formula  symmetry  system  theory  theoretical band gap [eV]
cadmium mercury telluride (CdHg₂Te₃)  #22  (110) face, 9.0 Å film  DFT-HSE06  0.0